HSE06 with spin-orbit coupling gives CdTe in Pnma, No. 62 an offset of the lowest direct bandgap above the fundamental bandgap (HSE06 hybrid functional with spin–orbit interaction) of 0.00 eV and a HSE06 energy gap without minus with spin-orbit interaction of 0.29 eV. HSE06 with spin-orbit coupling gives Cs2Ag2ZnAs2 in C2/m an offset of the lowest direct bandgap above the fundamental bandgap (HSE06 hybrid functional with spin–orbit interaction) of 0.00 eV and a HSE06 energy gap without minus with spin-orbit interaction of 0.00 eV. HSE06 with spin-orbit coupling predicts that Cu2CdSiS4 in Pmn21 has an offset of the lowest direct bandgap above the fundamental bandgap (HSE06 hybrid functional with spin–orbit interaction) of 0.00 eV and a HSE06 energy gap without minus with spin-orbit interaction of 0.01 eV. HSE06 with spin-orbit coupling predicts that CuLiSiTe4Tl2 in Cm, No. 8 has an offset of the lowest direct bandgap above the fundamental bandgap (HSE06 hybrid functional with spin–orbit interaction) of 0.00 eV and a HSE06 energy gap without minus with spin-orbit interaction of 0.34 eV. HSE06 with spin-orbit coupling gives Ta3Pt5Sb5 in C2 an offset of the lowest direct bandgap above the fundamental bandgap (HSE06 hybrid functional with spin–orbit interaction) of 0.38 eV and a HSE06 energy gap without minus with spin-orbit interaction of -0.01 eV. HSE06 with spin-orbit coupling gives Sb2Sr in P21/m, No. 11 an offset of the lowest direct bandgap above the fundamental bandgap (HSE06 hybrid functional with spin–orbit interaction) of 0.07 eV and a HSE06 energy gap without minus with spin-orbit interaction of -0.07 eV. HSE06 with spin-orbit coupling predicts that stannite CdCu2Se4Sn in I-42m, No. 121 has an offset of the lowest direct bandgap above the fundamental bandgap (HSE06 hybrid functional with spin–orbit interaction) of 0.00 eV and a HSE06 energy gap without minus with spin-orbit interaction of 0.07 eV. HSE06 with spin-orbit coupling gives GeSSe2 in P21/c, No. 14 an offset of the lowest direct bandgap above the fundamental bandgap (HSE06 hybrid functional with spin–orbit interaction) of 0.16 eV and a HSE06 energy gap without minus with spin-orbit interaction of 0.00 eV.